Simulation summary

compound	symmetry	system	method	carbon-13 contact hyperfine coupling [MHz]	anisotropic ¹³C HFC A_aniso (A∥ = A_iso + 2A_aniso) [MHz]	spin-up minus spin-down electron count in the atom's Voronoi cell [electrons]
C	Fd-3m, #227	substitutional N dopant next to a substitutional O dopant, charge 0, spin 1/2, about Cs symmetry, nucleus: C with 4 C at 1.53 to 1.55 Å, 2.33 Å from the atom with the most spin, mean of 2 alike	DD-PBE0 on HSE06 geometries	45.4	4.27	0.039
4H-SiC	P63mc	Cd on Si's site, 4H polytype, charge -1, spin 1/2, on the hexagonal site of Si, about C1 symmetry, nucleus: C with 3 Si at 1.81 to 1.84 Å and 1 Cd at 2.15 Å, 3.5 Å from the atom with the most spin	DD-PBE0 on HSE06 geometries	13.3	16.6	0.164